the gas-phase ligand exchange Si(CH3)3(N(CH3)2) + AlH3 → SiH(CH3)2(N(CH3)2) + AlH2(CH3); transition-state theory with Eckart tunneling on PBE0-D3(BJ)//ωB97X-D3(BJ) (remark: not checked against measurements); log10 of the high-pressure-limit rate constant (cm³ molecule⁻¹ s⁻¹) at 100 °C: -24.1; log10 of the high-pressure-limit rate constant (cm³ molecule⁻¹ s⁻¹) at 200 °C: -22.3; log10 of the high-pressure-limit rate constant (cm³ molecule⁻¹ s⁻¹) at 300 °C: -21.0; log10 of the high-pressure-limit rate constant (cm³ molecule⁻¹ s⁻¹) at 400 °C: -20.1